rev-vdW-DF2 run on a 5-atom In cluster on bare rutile TiO2(110), lowest form found, unreacted with the surface (remark: the same calculation in r2SCAN+rVV10 missed its lab check; a larger cell may hold a lower, longer shape; depends on the slab's thickness) finished: −E_form per atom of the adsorbed cluster, relative to isolated adatoms (positive = stable) = -0.46 eV, per-atom atomization energy of the supported cluster, to free atoms and the bare surface = 2.22 eV
HSE06 run on GaP, defect pair of a phosphorus monovacancy and hydrogen in an interstitial position, charge -1, spin 1/2, about Cs symmetry, nucleus: Ga with 1 H at 1.59 Å and 3 P at 2.35 to 2.38 Å, 3.75 Å from the atom with the most spin (remark: the isotropic part lacks core polarization) finished: principal value of A(⁶⁹Ga) closest to zero = 277 MHz, gallium-69 hyperfine parameter along the principal axis of second-strongest coupling = 279 MHz, ⁶⁹Ga principal hyperfine coupling constant (largest in magnitude) = 320 MHz
LAK with a full core hole on r²SCAN geometries run on amorphous oxide of In and Ga in the atomic ratio 1:5, O atom (neighbours Ga at 1.86 Å (which has 4 O), Ga at 1.90 Å (5 O), Ga at 1.90 Å (5 O)), non-defective cell, melt-quench realization 6, spectrum broadened by 1 eV, photon energies calibrated using the experimental ZnO peak (remark: not checked against measurements; a learned potential made the glass) finished: absorption cross-section at the only O K-edge peak = 1.34 Mb
r²SCAN+rVV10 run on fluorinated monoclinic ZrO2(-111) surface at a F coverage of 18.0 nm⁻², reaction Zr* + F* + H(Me2amd)(g) → Zr(Me2amd)* + HF(g) (Me2amd = N,N'-dimethylacetamidinate) at a top Zr atom (originally bonded to 6 F; already out on the surface, 6.4 Å from its lattice site), restructured surface, 1.33 nm² supercell (remark: not checked against measurements; includes a rearrangement of the surface; the surface has many rebuilt forms, and lower ones may exist; the surface is metastable, as it has a lower form) finished: energy change on ligand uptake = -0.20 eV
r²SCAN+rVV10 run on clean monoclinic HfO2(001) slab, B atom (in BH2; bonded to 2 H, and to O of the surface) of reacted B2H6 (split into BH2 (on Hf and O) and BH4 (on Hf)), θ = 0.95 nm⁻² (remark: the surface is metastable, as it has a lower form; other products may be lower) finished: length of the shortest boron–hydrogen bond = 1.19 Å, longest B–H bond length = 1.23 Å, B–O bond length to the surface = 1.35 Å, z coordinate relative to the highest non-hydrogen atom of the slab without adsorbate = 1.3 Å
r2SCAN run on ZnSe, defect pair of indium at the zinc position and nitrogen at the selenium position, defect charge of 0 finished: avg. Bader charge (3 Zn sites, 2.5 Å from defect center) = 0.91 e, avg. Bader charge (3 Se sites, 3.3 Å from defect center) = -0.82 e, avg. Bader charge (5 Se sites, 4.0 Å from defect center) = -0.82 e, avg. Bader charge (3 Se sites, 4.8 Å from defect center) = -0.82 e, avg. Bader charge (2 Zn sites, 5.3 Å from defect center) = 0.81 e
PBEsol ΔSCF on r²SCAN+rVV10 geometries run on amorphous SiO2 with 4.1 OH per nm², V atom (in C3H7O2V; bonded to 2 O, and to 2 O of the surface) of the adsorbed product of the step O-H* + O-VO(OiPr)2* → (O)2VO(OiPr)* + iPrOH (earlier: VO(OiPr)3 binds at O-H and loses OiPr as iPrOH), coverage 0.69 per nm² (remark: not checked against measurements; one small patch, and a learned potential made the glass; the surface is metastable, as it has a lower form; the product may have lower forms; less sure, as electrons probably drifted into a level that the hole pulls down; less sure for a transition metal in a compound) finished: core-level V 2p3/2 binding-energy shift (relative to V bonded to 4 O in gaseous VO(OiPr)3) = 1.14 eV
RPBE//rev-vdW-DF2 run on IrF6* on Al/Ir-terminated IrAl(110) precovered with 9.8 F*/nm², slab cell with a surface area of 1.02 nm² (remark: the same calculation in rev-vdW-DF2 missed its lab check on clean surfaces; the surface itself rearranges; an adsorbed state may be short-lived; it may split as it lands; the layer has a lower arrangement that the search missed; the search may have missed a lower arrangement of the layer; may include a further rebuilding of the surface) finished: Ead (negative = bound) = -2.99 eV
r²SCAN+rVV10 on rescaled r²SCAN geometries run on Ni3Si in Pm-3m, bromine trapped by the silicon vacancy, Br in 12-fold Ni coordination (remark: not checked against measurements; the small cell strains the interstitial, raising its energy) finished: Eb of interstitial Br to the vacancy (no ZPE, Eb > 0 for attraction) = 6.88 eV, Br–vacancy binding energy (relative to interstitial Br, positive for attraction, with r2SCAN ZPE correction) = 6.89 eV
HISS run on Si dangling-bond defect of the Si_2O≡Si type near the interface of SiO2 on Si(001), 1.2 Å into the Si from interface 1, total charge 0, reaction: Si-H + NH3 → Si-NH2 + H2 (remark: one path at one site in one model; not checked against measurements) finished: Ea,fwd = 0.93 eV, back-reaction barrier, Eb,rev = 1.05 eV, EFS − EIS = -0.12 eV
r²SCAN+rVV10 run on Ba,Nb-codoped polar orthorhombic ZrO2 (Pca2₁) with 3.12% Ba and 6.25% Nb on the cation sites, unstressed, one Zr29Nb2BaO64 SQS, uniform polarization inversion, polar → tetragonal → reversed polar (remark: this method missed its lab check; real films switch at far lower fields) finished: homogeneous-switching coercive field from the path's steepest slope, forward = 10.3 MV/cm, backward intrinsic coercive field (maximum-slope estimate from the switching path) = 9.1 MV/cm
ωB97M-V/C-PCM//B3LYP-D4 run on aqueous cleavage of the Si-O bond of Si(C6H5)(OH)2-OSiH3 (a cluster model of a low-k film or a silane's monolayer) by water, associative mechanism, in pure water, 3 extra water molecules treated explicitly (remark: this method missed its lab check; the change with temperature is unreliable) finished: log10 of the reaction rate per bond in 1/s from the Eyring equation for pure water at 80 °C = -2.9, log10 of the reaction rate per bond in 1/s from the Eyring equation for pure water at 160 °C = -1.7
r2SCAN run on Al2O3 in R-3c, brittle cleavage on a (01-12) plane containing an interstitial hydrogen layer, corundum-type structure, 4.1 H per nm² or 1 per primitive cell of the plane, neutral cell, cut between atomic planes 1.35 Å apart, with O outermost on both sides, with H on the relaxed surface after cleaving finished: q_Bader(H) = 0.57 e, minimum H-O distance = 0.990 Å, signed perpendicular distance Δz of H above the outermost atom of the host = 0.66 Å, local magnetic moment on H = 0.01 μ_B
LDA run on CuInP2S6-type monolayer of CuInP2Se6, Pup state at a biaxial strain of +4%, relaxed from a polar geometry (remark: the same calculation in r2SCAN+rVV10 missed its lab check) finished: height of the mobile cation above the mid-plane of the layer = 1.302 Å
r²SCAN+rVV10//rev-vdW-DF2 run on dissociation of adsorbed CH3CH2I into adsorbed CH2CH2I and H on CO-precovered Ru(0001) (9.8 CO per nm²), slab cell with a surface area of 1.02 nm² (remark: the same calculation in rev-vdW-DF2 missed its lab check on clean surfaces' barriers; any barrier to entering the layer is left out; only an estimate, as no saddle converged; further bonds break past the saddle) finished: apparent activation energy relative to the gas-phase reactant = -0.47 eV
PBEsol ΔSCF on r²SCAN geometries run on rhombohedral LaAlO3 in R-3c, Hf on Al's site next to a vacancy of O, charge +1, atom: Al with 5 O at 1.90 to 1.91 Å, 1.9 Å from the defect (remark: such values missed their lab check, which had only other elements) finished: Al 2p core-level shift relative to the perfect crystal = -0.21 eV
r2SCAN run on Pca2₁ Hf0.5Zr0.5O2 with 6.25% Mg on cation sites, compensated by vacancies on 3.12% of O sites, (111)-oriented film at +2% biaxial strain, single Hf15Zr15Mg2O62 special quasirandom structure, lowest unconstrained polarization-switching path found for 32 formula units (remark: not checked against measurements) finished: polarization reversal barrier = 12.6 meV per formula unit
RPBE//rev-vdW-DF2 run on the reaction CHCCHCC* → CCCHCC* + H* on Al/Co-terminated CoAl(110) precovered with 4.4 O per nm², 0.91 nm² cell (remark: counts from the reactant's rearranged layer) finished: change in apparent activation energy relative to the clean surface, both measured from the gas phase = 0.19 eV
LDA + Kubo-Greenwood on PBEsol geometries run on amorphous Co20Si80 (a-Co20Si80), melt-quenched, FM initial guess, ions held fixed (remark: the same calculation in PBEsol missed its lab check on glasses; such Si-rich glasses come out far too low; not fully relaxed; a learned potential made the glass) finished: ρ_res of the spin channel aligned with the starting moments alone = 390 uOhm cm, spin-channel residual resistivity, antiparallel to the starting moments = 390 uOhm cm
optB88-vdW on rev-vdW-DF2 geometries run on clean Al(111), ordered monolayer of the phosphonic acid C18H39O3P (R-PO(OH)2 → RPO3H* + ½ H2, R = octadecyl), packing density 4.84 molecules/nm², 1 per supercell (remark: not checked against measurements; a thicker slab binds a little more weakly) finished: SAM formation energy per molecule vs the unfunctionalized surface and gas-phase precursor (negative if exothermic) = -4.66 eV
HSE06 run on V_Si near the Al2O3/4H-SiC(0001) interface, Si face ((0001)) of 4H-SiC in contact with Al2O3, interface 1, 0.8 Å in on the 4H-SiC side, 3 C + 1 O neighbours bonded (remark: one site in one model) finished: net spin moment of the cell at charge -2 = 2 μ_B, shortest O-C internuclear distance across the vacancy with the defect in charge state -2 = 3.22 Å, highest Hirshfeld atomic spin density, on C, q = -2 = 0.54 μ_B
HSE06 on r²SCAN geometries run on amorphous oxide of Ga and Zn in the atomic ratio 1:5, Zn atom (bonded to 3 O; to 4 O without the defect; 1.53 Å from the defect) at an O vacancy (charge 0; the missing O was bonded to 1 Ga and 2 Zn; nearest metals Ga at 1.5 Å, Zn at 1.5 Å, Zn at 2.2 Å, Zn at 3.2 Å and Zn at 3.6 Å) (remark: such values missed their lab check; a learned potential made the glass) finished: C_Q(⁶⁷Zn) = -14.1 MHz
RPBE//r²SCAN+rVV10 run on clean silicon (111) surface with a 2×2 array of adatoms, reaction Si3H8(g) → Si3H7* + H* (dissociative adsorption; Si3H7 goes to the Si rest atom and H to the Si adatom) at an adatom and the nearest rest atom (bare Si and bare Si), in-plane supercell area 1.54 nm² (remark: not checked against measurements) finished: E_ads of the unreacted molecule (negative = bound) = 0.25 eV, energy change on going from the separated reactants to the product = -1.18 eV
r²SCAN-D4//ωB97X-D3(BJ) run on the reactant complex of the gas-phase insertion WCl5 + GeH2 → W(GeH2Cl)Cl4, doublet (remark: not checked against measurements; strong spin-orbit coupling is left out) finished: H_rel (298 K, separated reactants as zero) = -120.3 kJ/mol